{"compound": "CrOs", "space_group": "Pm3̄m", "method": "r2SCAN meta-GGA", "shear modulus [GPa]": 75, "Young's modulus [GPa]": 205}
{"compound": "melilite-type Na₂LiBe₂F₇", "method": "r2SCAN meta-GGA", "net moment [μB/atom]": 0.00}
{"compound": "Li₃La₃As₄", "space_group": "I4̄3d", "method": "r²SCAN+rVV10", "calculated least direct gap [eV]": 0.67}
{"compound": "Cs₂LiCoF₆", "space_group": "P3̄m1", "method": "r²SCAN+rVV10", "volume [Å³/atom]": 15.9}
{"compound": "osmium(IV) bromide (OsBr₄)", "space_group": "Cmmm", "method": "r2SCAN meta-GGA", "energy of formation [eV/atom]": -0.25}
{"compound": "SrFe2N3", "space_group": "Cmc21", "method": "r2SCAN meta-GGA", "density [g/cm³]": 5.12, "energy above competing phases [meV/atom]": 32, "cohesive energy [eV/atom]": 4.66, "states at Fermi level [per eV per atom]": 0.45}
{"compound": "LuAgOSe", "space_group": "Pcca", "method": "r²SCAN+D4", "net moment [μB/atom]": 0.00}
{"compound": "SVPO (Ag₂VO₂(PO₄))", "space_group": "C2/m", "method": "DFT (PBE)", "energy of formation [eV/atom]": -1.62}